DFT results

## Au1 Ba1 Se3 in P2_1/m, mobile electrons
r²SCAN + spin-orbit coupling results
remark: The undoped crystal's own electrons and holes change the coefficient by 10 μV/K or more up to 10²¹ per cm³ at 300 K, up to 10²¹ at 600 K and up to 10²¹ at 900 K, and the second set's often at heavier doping and lower temperature too. Those values, of which some even have their sign reversed, hang on the overlap, and on giving electrons and holes the same relaxation time. r2SCAN can close a real gap. HSE06 gives these bands no gap
maximum S²σ/τ at 300 K: 0.0024 ×10¹⁰ W/(m K² s)

## Br2 Ge1 Sc2 in R-3m, absolute temperature 300 K
r²SCAN+rVV10 results
lattice contribution to the thermal conductivity parallel to a: 9.0 W/mK
lattice thermal conductivity along the b axis: 9.0 W/mK
κph ∥ c: 0.97 W/mK

## As1 Cr1 S3 in Pnma
r²SCAN+rVV10 results
root-mean-square displacement of chromium atoms along a at 298 K: 0.101 Å
RMS atomic displacement (Cr, b axis, 298 K): 0.074 Å
r.m.s. amplitude of thermal vibration of Cr along the c-axis at T = 298 K: 0.096 Å
root-mean-square displacement of arsenic atoms along a at 298 K: 0.122 Å
RMS atomic displacement (As, b axis, 298 K): 0.095 Å
r.m.s. amplitude of thermal vibration of As along the c-axis at T = 298 K: 0.149 Å

## B2 Bi2 Ca1 O7 in Pnma
r²SCAN+rVV10 results
remark: without LO-TO splitting
top zone-centre optical mode: 1418 1/cm

## CuInTeS in Cc
r²SCAN+rVV10 and r²SCAN results
remark: signs depend on the cell's orientation
piezoelectric charge constant (d11): -1.8 pC/N
piezoelectric charge constant (d12): 0.3 pC/N
piezoelectric charge constant (d13): 0.3 pC/N
piezoelectric charge constant (d15): 3.0 pC/N
piezoelectric charge constant (d24): -3.0 pC/N
piezoelectric charge constant (d26): 0.6 pC/N

## Dy1 Ir1 Si3 in I4mm, holes
hybrid DFT (HSE06) results
600 K Seebeck coefficient when doped to 1e+18 carriers per cubic centimeter: 4 μV K⁻¹
600 K Seebeck coefficient when doped to 1e+19 carriers per cubic centimeter: 4 μV K⁻¹
600 K Seebeck coefficient when doped to 1e+20 carriers per cubic centimeter: 4 μV K⁻¹
600 K Seebeck coefficient when doped to 1e+21 carriers per cubic centimeter: 3 μV K⁻¹

## 6H-perovskite Ba3MgSb2O9, absolute temperature 300 K
DFT (r2SCAN) results
heat-carrier mean free path (median): 20 nm
median phonon group velocity (heat-carrying modes): 2.6 km s⁻¹
median lifetime of heat-carrying phonons: 6.7 ps

## In2 Te4 V1 in P-3m1
r²SCAN+rVV10 results
vibrational free energy at 50 K: 21 meV atom⁻¹
vibrational free energy at 100 K: 14 meV atom⁻¹
vibrational free energy at 200 K: -14 meV atom⁻¹
vibrational free energy at 298 K: -53 meV atom⁻¹
vibrational free energy at 600 K: -217 meV atom⁻¹
vibrational free energy at 1000 K: -495 meV atom⁻¹